DFT results

Formula, Space group, Case, Functional, Remark, Surface energy per unit area [J m⁻²]
tetragonal La₂BaS₄, I-42d, (321) slab, r²SCAN, -, 0.65
chalcopyrite SnZnAs₂, -, (213) slab, r2SCAN+rVV10, -, 0.92
triclinic CNS₂F₅, P-1, (021) slab, r2SCAN+rVV10, -, 0.11
monoclinic Pd₃MgP₂, C2/m, (311) slab, r²SCAN, -, 0.91
tetragonal Cd₅TeSe₄, I-4, (312) slab, r2SCAN+rVV10, -, 0.45
orthorhombic Ca₃SiBr₂, Immm, (001) slab, r²SCAN, -, 0.22
spinel V₂CdO₄, -, (111) slab, r²SCAN, -, 1.41
cubic MnB₄, Im-3m, "(321) slab, ISPIN = 1", r²SCAN, -, 0.32
V3N2, R-3c, (11-26) surface, r²SCAN, -, 2.45
tetragonal NiCo₄Zr₅, P4/mmm, (203) slab, r²SCAN, -, 2.31
pyrite-type SiN₂, -, (100) slab, r²SCAN, -, 2.50
orthorhombic NiLuC₂, Amm2, "(102) slab, ISPIN = 1", r²SCAN, -, 1.80
orthorhombic BaB₄S₇, Pmn2₁, (101) slab, r²SCAN, may be polar, 0.53
orthorhombic SnAg₂TeS₂, Cmc2₁, (100) slab, r2SCAN+rVV10, -, 0.31
monoclinic Al₃Y₅C₄, C2/m, (10-2) slab, r²SCAN, -, 1.25
BaNi2Zn9, I41/amd, "(312) surface, no spin", r²SCAN, -, 1.13
Sc2CuSi2, P4/mbm, (310) surface, r²SCAN, -, 1.55
tetragonal Be₃Mn, P4/mmm, (111) slab, r²SCAN, -, 2.51
rhombohedral TiHf₃N₄, R-3m, (01-18) slab, r²SCAN, -, 1.59
orthorhombic Ga₅AuTi₆, Immm, (101) slab, r²SCAN, -, 1.79
TiMnFe4, P-3m1, (10-11) surface, r²SCAN, -, 2.11
tetragonal Al₂SiTe, I-42d, (211) slab, r2SCAN+rVV10, -, 0.89
tetragonal BeHgTe₂, I-42d, (103) slab, r2SCAN+rVV10, -, 0.51
PrAsTe, Pnma, (102) surface, r²SCAN, may be polar, 0.71